Simulation summary

compound & system & theory & remark & core-level O 1s binding energy (from the vacuum level of the adsorbate-free surface, calibrated to one measured line) [eV] & core-level O 1s binding-energy shift (relative to the substrate's own line) [eV] \\
\hline
(101) face of alpha-cristobalite SiO2 with 2.4 O-bound trimethylsilyl groups and 2.4 OH groups per square nanometre & O atom (in C7H6O; bonded to C, and to Si of the surface) of reacted benzaldehyde (turned into C8H9O (with CH3 from the slab, on Si)), 0.61 nm⁻² coverage & PBEsol ΔSCF on r2SCAN+rVV10 geometries & its lab check passed, but had no case like this; one of several forms of this termination; other products may be lower & 536.61 & -0.61 \\